First-principles data

We ran rev-vdW-DF2 on bond scission Si2H6* → SiH3SiH2* + H* on Ru/Si-terminated CsCl-structure RuSi(110) bearing 2.1 coadsorbed trimethylenemethane per nm² (0.97 nm² cell, tmm: trimethylenemethane) and found that its length of the breaking Si-H bond in the transition state is 3.19 Å, its absolute value of the transition-state imaginary frequency, frozen slab is 517 1/cm, its net Bader charge of the adsorbate at the transition state is 0.16 e and its ZPE(TS) − ZPE(reactant state) is -0.08 eV.

When the reaction SiH3Cl* → SiH2Cl* + H* on Si-terminated MnP-type RhSi(011) (axes b < a < c) precovered with 10.1 F per nm² (1.58 nm² cell) is calculated with rev-vdW-DF2 (remark: the layer has a lower arrangement that the search missed; the saddle has no imaginary mode on a rigid slab; the surface itself rearranges; counts from the reactant's rearranged layer; may include a further rebuilding of the surface; the saddle is mainly another motion than the bond's breaking), the length of the breaking Si-H bond in the transition state is 1.50 Å, the net Bader charge of the adsorbate at the transition state is 0.15 e and the ZPE(TS) − ZPE(reactant state) is 0.00 eV.

We ran rev-vdW-DF2 on the reaction Si2H6* → SiH3SiH2* + H* on Mo(321) precovered with 7.2 Cl per nm² (1.11 nm² cell) (remark: the layer rearranges into a higher form than its reference, and a lower one may exist) and found that its length of the breaking Si-H bond in the transition state is 2.02 Å, its absolute value of the transition-state imaginary frequency, frozen slab is 470 1/cm, its net Bader charge of the adsorbate at the transition state is -0.52 e and its ZPE(TS) − ZPE(reactant state) is -0.05 eV.

We ran rev-vdW-DF2 on Si3H8* dissociation to SiH3SiHSiH3* + H* on the Ni/Si termination of NiSi(111), EtCp-precovered at 1.9 nm⁻² (1.54 nm² cell) and found that its length of the breaking Si-H bond in the transition state is 1.90 Å, its absolute value of the transition-state imaginary frequency, frozen slab is 130 1/cm, its net Bader charge of the adsorbate at the transition state is -0.42 e and its ZPE(TS) − ZPE(reactant state) is -0.02 eV.

When the reaction SiH2Br2* → SiHBr2* + H* on W(110) is calculated with rev-vdW-DF2 (remark: it probably has a faster way to split; the saddle is mainly another motion than the bond's breaking; further bonds break past the saddle), the length of the breaking Si-H bond in the transition state is 1.69 Å, the absolute value of the transition-state imaginary frequency, frozen slab is 70 1/cm, the net Bader charge of the adsorbate at the transition state is -0.95 e and the ZPE(TS) − ZPE(reactant state) is -0.06 eV.

When H transfer to the surface (Si2H6* → SiH3SiH2* + H*) on the Si-terminated TaSi2(10-12) slab with a preadsorbed I layer of 6.5 atoms nm⁻² (1.53 nm² cell) is calculated with rev-vdW-DF2 (remark: the surface itself rearranges; the layer rearranges into a higher form than its reference, and a lower one may exist; the search may have missed a lower arrangement of the layer), the length of the breaking Si-H bond in the transition state is 1.94 Å, the absolute value of the transition-state imaginary frequency, frozen slab is 177 1/cm, the net Bader charge of the adsorbate at the transition state is -0.56 e and the ZPE(TS) − ZPE(reactant state) is -0.06 eV.